At the GGA-PBEsol level, Hf2 Nb1 O8 Ti1 (Cmm2) shows a net magnetic moment of 0.08 μB/atom.